Simulation summary

According to DFT-PBEsol, rhombohedral Ga$_{2}$In$_{2}$P$_{3}$As (R3m) (uniaxially strained by +3% along [0001], zero transverse strain) has a total energy per atom referenced to zero strain of 8.878 meV/atom and a stress along the uniaxial loading direction (positive for tension) of 4.026 GPa.

At the SevenNet-l3i5 (machine-learned potential) level, InN (indium(III) nitride) (+1.5% biaxial strain in (0001), no Poisson relaxation) shows a total energy per atom referenced to zero strain of 6.500 meV/atom and a mean in-plane stress (negative in compression) of 4.179 GPa.

According to GFN1-xTB (tight binding), rhombohedral Al$_{2}$Ga$_{2}$BP$_{5}$ (R3m) (uniaxially strained by -3% along [11-20]) has a total energy per atom referenced to zero strain of 5.649 meV/atom and a stress along the uniaxial loading direction (positive for tension) of -3.093 GPa.

According to rev-vdW-DF2, a nanosheet of TiHf$_{3}$Se$_{8}$ (uniaxially strained in-plane by +1%, normal to a shortest lattice vector) has a total energy per atom referenced to zero strain of 0.834 meV/atom and an in-plane uniaxial stress (+ tensile, − compressive) of 0.701 N/m.

According to PET-OMat-S (machine-learned potential), rhombohedral TiOF (titanium(III) oxyfluoride) (R-3m) ((0001)-plane biaxial strain: +0.5%) has a total energy per atom referenced to zero strain of 0.123 meV/atom and a mean in-plane stress (negative in compression) of 0.507 GPa.

At the PET-MAD-S 1.6+D3(BJ) (machine-learned potential) level, ferroelectric LN (uniaxially strained by +2.4% along [0001]) shows a total energy per atom referenced to zero strain of 3.673 meV/atom and a stress along the uniaxial loading direction (positive for tension) of 4.725 GPa.

At the PET-MAD-S 1.6 (machine-learned potential) level, hexagonal PbCdSc$_{4}$ (P-6m2) (uniaxially strained by +2% along [1-100]) shows a total energy per atom referenced to zero strain of 2.117 meV/atom and a stress along the uniaxial loading direction (positive for tension) of 1.399 GPa.

At the rigid-ion Morse (force field) level, orthorhombic SnSiO$_{4}$ (Pmn2$_{1}$) (+1% biaxial strain in (001), no Poisson relaxation) shows a total energy per atom referenced to zero strain of 3.403 meV/atom and a mean in-plane stress (negative in compression) of 5.244 GPa.